First-principles data

| Crystal | Theory | Total energy change from the initial state [eV] |
|---|---|---|
| Si: silicon with 1 Au, 2 C and 2 H added, and 2 Si removed, structure 78f5d9 | PBEsol | -0.54 |